DFT results

TaNbMo$_8$ intermetallic (P$\bar{1}$); BEEF-vdW; density of states within about 0.4 eV of the Fermi level 0.544 states/eV per atom; energy of mixing from TaMo4 and NbMo4 in the I4/m structure 0.042 meV/atom
Mo$_3$AsP$_2$ (P$\bar{6}$2c); DFT-PBEsol; density of states within about 0.4 eV of the Fermi level 0.416 states/eV per atom; shear modulus (Hill average) 130.4 GPa; Young's modulus (Hill average) 327.9 GPa; highest zone-centre vibration of the computed cell 425.1 cm⁻¹; energy of mixing from MoP and MoAs in the P-6m2 structure 19.78 meV/atom; Poisson's ratio (Hill average) 0.257
Sr$_2$AlFeO$_6$ (strontium aluminum iron oxide) (Fm$\bar{3}$m); BEEF-vdW (remark: not the ground state); density of states within about 0.4 eV of the Fermi level 0.290 states/eV per atom; spin polarisation near the Fermi level -54.72 %; highest zone-centre vibration of the computed cell 707.9 cm⁻¹; largest spin moment on one atom 2.267 μB
TiNbPd$_4$ intermetallic (Cmmm); DFT-HSE06; density of states within about 0.4 eV of the Fermi level 0.329 states/eV per atom; highest zone-centre vibration of the computed cell 241.8 cm⁻¹
Mg$_2$B$_3$ (magnesium boride) (C2/m); MS1; density of states within about 0.4 eV of the Fermi level 0.353 states/eV per atom
Ca$_2$TaO$_3$ (calcium tantalum oxide) (C2/m), on the lattice of Ca2VO3; HSEsol (remark: doubtful: a missing or small moment may come from starting with too little spin, or none); density of states within about 0.4 eV of the Fermi level 0.222 states/eV per atom
TiSSe (P3m1); r2SCAN+D3(BJ); density of states within about 0.4 eV of the Fermi level 0.397 states/eV per atom
Ti$_6$In$_2$ON (Fm$\bar{3}$m); DFT-HSE06; density of states within about 0.4 eV of the Fermi level 0.493 states/eV per atom; spin polarisation near the Fermi level 27.07 %; largest spin moment on one atom 0.799 μB
VTaNbC3 (P4mm); DFT-PBEsol; density of states within about 0.4 eV of the Fermi level 0.450 states/eV per atom; shear modulus (Hill average) 213.2 GPa; Young's modulus (Hill average) 524.2 GPa; elastic constant C11 601.7 GPa; elastic constant C12 239.2 GPa; elastic constant C13 136.4 GPa
Ba$_2$Rh$_4$Ga$_2$AsP (Amm2); DFT-r2SCAN; density of states within about 0.4 eV of the Fermi level 0.295 states/eV per atom; highest zone-centre vibration of the computed cell 359.6 cm⁻¹; energy of mixing from BaRh2GaAs and BaRh2GaP in the I4mm structure 1.441 meV/atom
CaRuO$_3$ (calcium ruthenium oxide) (Cmcm); LDA (VWN) (remark: doubtful: a missing or small moment may come from starting with too little spin, or none); density of states within about 0.4 eV of the Fermi level 0.705 states/eV per atom
CsTaF3 (Pm-3m); DFT-r2SCAN (remark: doubtful: a missing or small moment may come from starting with too little spin, or none); density of states within about 0.4 eV of the Fermi level 0.907 states/eV per atom
FeRh$_2$In intermetallic (R$\bar{3}$m), -1% biaxial strain in the (0001) plane; DFT-PBEsol (remark: not the ground state); density of states within about 0.4 eV of the Fermi level 0.919 states/eV per atom; highest zone-centre vibration of the computed cell 226.3 cm⁻¹; largest spin moment on one atom 3.290 μB; energy relative to the unstrained cell 3.149 meV/atom; mean in-plane stress, positive in tension -3.390 GPa
HfScAu$_8$Zn$_2$ intermetallic (P$\bar{1}$); DFT-HSE06; density of states within about 0.4 eV of the Fermi level 0.284 states/eV per atom; energy of mixing from HfAu4Zn and ScAu4Zn in the C2/m structure -3.431 meV/atom
Ru4ZrGe3 (Im-3m); DFT-HSE06; density of states within about 0.4 eV of the Fermi level 0.161 states/eV per atom; shear modulus (Hill average) 103.0 GPa; Young's modulus (Hill average) 270.7 GPa; highest zone-centre vibration of the computed cell 293.6 cm⁻¹; energy of mixing from RuGe and RuZr in the Pm-3m structure -58.87 meV/atom; Poisson's ratio (Hill average) 0.314
Ta$_2$V$_4$C$_3$N$_3$ (P3m1); DFT-PBEsol; density of states within about 0.4 eV of the Fermi level 0.524 states/eV per atom; shear modulus (Hill average) 151.1 GPa; Young's modulus (Hill average) 393.0 GPa; elastic constant C11 584.5 GPa; elastic constant C12 195.9 GPa; elastic constant C13 188.9 GPa